At the transition-state theory on r²SCAN+rVV10 level, the W monomer on Cu(111) with a quarter of the first-layer atoms replaced by In (remark: not checked against measurements; the adatom is metastable, as it's lower once it enters or rearranges the surface; functionals disagree on its spin; the added element's arrangement is assumed; the prefactor is assumed, and may be tenfold off) shows a kex per path, adatom ↔ surface atom (T = 25 °C) of 0.064 s⁻¹, a kex per path, adatom ↔ surface atom (T = 100 °C) of 32 s⁻¹, a kex per path, adatom ↔ surface atom (T = 250 °C) of 39000 s⁻¹ and a kex per path, adatom ↔ surface atom (T = 400 °C) of 2e+06 s⁻¹.